Calculated properties

formula; symmetry; case; functional; result
ScRuNiZn; Pmmm; -; PET-OMat-S (machine-learned potential); lowest Γ-point phonon frequency excluding acoustic modes (imaginary reported as negative) 116.9 cm^-1
zircon-type lutetium vanadate; -; +2.4% axial strain along [001] at fixed cross-section; PBEsol; "lowest Γ-point phonon frequency excluding acoustic modes (imaginary reported as negative) 96.10 cm^-1; average high-frequency dielectric constant 4.467; direction-averaged n(0) 2.114; birefringence n∥ − n⊥ relative to the optic axis 0.196"
AgHg2GaTe4; I-42m; +1.2% biaxial strain in the (001) plane; PBEsol; lowest Γ-point phonon frequency excluding acoustic modes (imaginary reported as negative) 25.29 cm^-1
HgSSeZn; Cc; -; r2SCAN; lowest Γ-point phonon frequency excluding acoustic modes (imaginary reported as negative) 32.35 cm^-1